Compound; Space group; Case; Method; Calculated bandgap energy [eV]
Pd5Sn; C2/m, monoclinic; biaxially strained by -3% in the (010) plane; r²SCAN+SOC; 0.00